{"compound": "Sn3Sb4", "space_group": "R-3m, no. 166", "system": "121Sb Mössbauer effect", "method": "r²SCAN+rVV10", "mean isomer shift against InSb [mm/s]": -1.56}
{"compound": "Cr2Ru5Ir", "space_group": "Amm2", "method": "r2SCAN", "bulk modulus [GPa]": 258}
{"compound": "Rh(SO4)F", "space_group": "P-1, no. 2", "method": "r2SCAN", "electron mass (at 29° from the normal to the ab plane) [m_e]": 1.1, "electron mass (at 36° from a) [m_e]": 7.0, "electron mass (at 33° from the normal to the ac plane) [m_e]": 23}
{"compound": "Sr2NiRhSn4", "space_group": "Amm2, no. 38", "system": "119Sn Mössbauer effect", "method": "r2SCAN", "mean isomer shift against CaSnO3 or SnO2 [mm/s]": 1.97}
{"compound": "BaPtP", "space_group": "P2_1/c, no. 14", "method": "r²SCAN+rVV10", "volume [Å³/atom]": 25}
{"compound": "MgHfF6", "space_group": "Fm-3m", "method": "r2SCAN", "shear modulus [GPa]": 40.8, "Young's modulus [GPa]": 105, "Poisson ratio": 0.29, "density [g/cm³]": 4.18, "hydrostatic bulk modulus [GPa]": 83.0, "universal anisotropy index": 2.9}
{"compound": "AgBiVO5", "space_group": "P-1, no. 2", "method": "r2SCAN", "elastic constant (C44) [GPa]": 25.6, "elastic constant (C55) [GPa]": 30.9, "elastic constant (C66) [GPa]": 30.2, "elastic constant (C14) [GPa]": -1.2, "elastic constant (C15) [GPa]": 12.3, "elastic constant (C16) [GPa]": 10.9}
{"compound": "Ca3Sc2(SeO3)6", "space_group": "R-3c, no. 167", "method": "r2SCAN", "bulk over shear modulus": 1.91, "longitudinal sound speed [km/s]": 4.84, "transverse sound speed [km/s]": 2.69, "mean sound speed [km/s]": 3.00, "Debye temperature [K]": 363, "minimum lattice thermal conductivity [W/(m K)]": 0.94}
{"compound": "Y5Al2Sn", "space_group": "I4/mcm, no. 140", "method": "r2SCAN", "calculated band gap [eV]": 0.0}
{"compound": "Pd3AuSn2", "space_group": "Pmc2_1, no. 26", "method": "r2SCAN", "nearest neighbours (Pd–Sn) [Å]": 2.66, "nearest neighbours (Au–Sn) [Å]": 2.83}
{"compound": "Nb2VO6", "space_group": "P4_2/mnm, no. 136", "method": "HSE06", "calculated least direct gap [eV]": 0.88}
{"compound": "D024 HfPt3", "method": "r2SCAN", "wavelength (dip in reflectance) [nm]": 480, "reflectance (dip in reflectance) [%]": 52}
{"compound": "HfZr2Ir2In3", "space_group": "Amm2, no. 38", "method": "r2SCAN", "formation energy [eV/atom]": -0.7}
{"compound": "Mg2NiIn3", "space_group": "Cmcm, no. 63", "method": "r2SCAN", "nearest neighbours (Ni–In) [Å]": 2.53, "nearest neighbours (Mg–Ni) [Å]": 2.63}
{"compound": "Ti4MnRu3", "space_group": "P4/mmm", "method": "r2SCAN", "mean field temperature [K]": 1540, "Curie Weiss temperature [K]": 1530}
{"compound": "Fe2NiAuN", "space_group": "P4/mmm, no. 123", "method": "r2SCAN", "electrons per atom (filled shells, N 2p)": 4.4, "band centre from the Fermi level (filled shells, N 2p) [eV]": -6.36}
{"compound": "ScGeTe4", "space_group": "Cmc21", "method": "r²SCAN+rVV10", "mean Bader basin volume (Sc) [Å³]": 11.7, "mean Bader basin volume (Ge) [Å³]": 20.6, "mean Bader basin volume (Te) [Å³]": 36.5}
{"compound": "Ba2PdOsO6", "space_group": "C2/m, no. 12", "method": "r2SCAN", "mean Bader basin volume (Ba) [Å³]": 22.3, "mean Bader basin volume (Pd) [Å³]": 16.9, "mean Bader basin volume (Os) [Å³]": 10.1, "mean Bader basin volume (O) [Å³]": 12.7}
{"compound": "Ca2La3Sb3", "space_group": "P6_3/mcm, no. 193", "method": "r²SCAN+rVV10", "plasma frequency [eV]": 1.50, "rms Fermi velocity [×10⁵ m/s]": 2.79, "resistivity times mean free path [×10⁻¹⁶ Ω m²]": 67.5, "lowest plasma frequency [eV]": 1.24, "highest plasma frequency [eV]": 1.91, "resistivity times mean free path along best axis [×10⁻¹⁶ Ω m²]": 45.9}
{"compound": "Cd2RhO4", "space_group": "Pbam, no. 55", "method": "r2SCAN", "formation energy [eV/atom]": -1.1}
{"compound": "KMnAs", "space_group": "P4/nmm, no. 129", "method": "r²SCAN+rVV10", "mean Bader basin volume (K) [Å³]": 22.3, "mean Bader basin volume (Mn) [Å³]": 14.7, "mean Bader basin volume (As) [Å³]": 35.6}
{"compound": "Sr2IrAuAl4", "space_group": "Amm2, no. 38", "method": "r2SCAN", "colour CIELAB (L*)": 75, "colour CIELAB (a*)": 7, "colour CIELAB (b*)": 9, "colour CIELAB (C*)": 11}
{"compound": "C14H18N3OP", "space_group": "Cmc2_1, no. 36", "method": "r²SCAN+rVV10 shifted to the HSE06 gap", "onset of direct absorption at 1 per μm [eV]": 4.48, "calculated onset above band gap [eV]": 0.18, "onset of direct absorption at 10 per μm [eV]": 4.69, "direct absorption at 589 nm [per μm]": 0.00, "efficiency of an ideal solar cell 0.5 μm thick by direct absorption [%]": 0.0}
{"compound": "KCeBr3", "space_group": "C2/m, no. 12", "method": "r²SCAN+U", "mean Bader basin volume (K) [Å³]": 21.8, "mean Bader basin volume (Ce) [Å³]": 25.0, "mean Bader basin volume (Br) [Å³]": 41.2}